Crystal  Symmetry  Method  Result
Y2UPuO8  Pmmm  r2SCAN+U  mean Bader atomic volume of yttrium 11.8 Å³; mean Bader atomic volume of uranium 13.7 Å³; mean Bader atomic volume of plutonium 15.3 Å³; mean Bader atomic volume of oxygen 12.4 Å³
La11Pd4Zn9  Cmmm  DFT (r2SCAN)  mean Bader atomic volume of lanthanum 24.4 Å³; mean Bader atomic volume of palladium 24.8 Å³; mean Bader atomic volume of zinc 25.7 Å³
MgAg6Au5  C2/m  DFT (r2SCAN)  mean Bader atomic volume of magnesium 5.8 Å³; mean Bader atomic volume of silver 17.1 Å³; mean Bader atomic volume of gold 20.0 Å³
NiPtBi  P-3m1  r2SCAN+rVV10  mean Bader atomic volume of nickel 10.8 Å³; mean Bader atomic volume of platinum 20.4 Å³; mean Bader atomic volume of bismuth 27.5 Å³